Computed values

1. clean TiN(100), recoil ejection of N from the surface, outermost N atom with 5 N-Ti bonds to the surface, 9.635 eV recoil along the outward surface normal, 0.71 nm² cell, 0 K, single trajectory: r2SCAN molecular dynamics rise of the N (at 4.76 fs) 0.54 Å, rise of the N (at 9.96 fs) 1.07 Å, rise of the N (at 14.99 fs) 1.51 Å, rise of the N (at 22.7 fs) 2.04 Å, rise of the N (at 33.5 fs) 2.56 Å, rise of the N (at 45.77 fs) 3.00 Å